Calculated properties

Formula & Symmetry & Case & Method & Remark & Surface energy σ [J/m2] \\
\hline
Cu₄Ag₃ & R3̄m & (112̄0) surface plane, d_slab = 4.1 Å & r²SCAN & - & 1.3 \\
Al₃Zn & C2/m & (010) surface plane, d_slab = 8.4 Å & LDA & doubtful: it includes the strain energy of another functional's geometry & 1.1 \\
MgCaF₄ & C2/c & (110) surface plane, d_slab = 9.6 Å & GGA-PBEsol & - & 0.7 \\
AlZr₄ & I4/m & (001) surface plane, d_slab = 8.5 Å & PET-OMAD-S (machine-learned potential) & - & 1.6 \\
IrBa₃O₆ & C2/m & (010) surface plane, d_slab = 9.0 Å & r²SCAN & not the ground state; doubtful: the cells may differ in a second way, such as a distortion that only some of them made, so their differences needn't come from the stated change & 1.0 \\
CrTi₄Ge₃ & I4/mcm & (101) surface plane, d_slab = 8.8 Å & r²SCAN & - & 2.0 \\
Al₃FeTi₂ & P6₃/mmc & (101̄0) surface plane, d_slab = 4.4 Å & MACE-MPA-0 (machine-learned potential) & - & 1.6 \\
BaNb2O6 & C2/m & (110) surface, 10.8 Å film & MACE-MPA-0 (machine-learned potential) & - & 0.5 \\